{"compound": "monoclinic Al12AuMg16", "space_group": "Cm", "method": "r²SCAN", "B0 [GPa]": 56}
{"compound": "tetragonal CoCuLaP2", "space_group": "I-4m2", "method": "r²SCAN", "B0 [GPa]": 104}
{"compound": "monoclinic AgBaSr", "space_group": "C2/m", "method": "r²SCAN", "B0 [GPa]": 16}
{"compound": "hexagonal Ga3LaPd2", "space_group": "P6/mmm", "method": "r²SCAN", "B0 [GPa]": 113}
{"compound": "monoclinic Ca2GeZn2", "space_group": "C2/m", "method": "r²SCAN", "B0 [GPa]": 48}
{"compound": "monoclinic Fe2La3", "space_group": "C2/m", "method": "r²SCAN", "B0 [GPa]": 30}
{"compound": "Sc3Ir2Ga", "space_group": "P4/mmm", "method": "r²SCAN", "B0 [GPa]": 134}
{"compound": "C6H5O7PSSn2", "space_group": "P-1", "method": "r2SCAN+rVV10", "B0 [GPa]": 24}
{"compound": "orthorhombic AgBaScTe3", "space_group": "Cmcm", "method": "r2SCAN+rVV10", "B0 [GPa]": 43}
{"compound": "Ag3NbS4", "space_group": "P-43m", "method": "r2SCAN+rVV10", "B0 [GPa]": 27}
{"compound": "Ni6Zn2C", "space_group": "P4/mmm", "method": "r²SCAN", "B0 [GPa]": 201}
{"compound": "triclinic Cu3O14V4Zn", "space_group": "P1", "method": "r²SCAN", "B0 [GPa]": 72}
{"compound": "orthorhombic ordered Cd0.6Zn0.4Te0.2Se0.8", "space_group": "Imm2", "method": "r2SCAN+rVV10", "B0 [GPa]": 55}
{"compound": "monoclinic AsSe6Zr2", "space_group": "C2/m", "method": "r2SCAN+rVV10", "B0 [GPa]": 32}
{"compound": "monoclinic C2TaZr2", "space_group": "C2/c", "method": "r²SCAN", "B0 [GPa]": 190}
{"compound": "orthorhombic Ag3Mg2Zn3", "space_group": "Pmmm", "method": "r²SCAN", "B0 [GPa]": 81}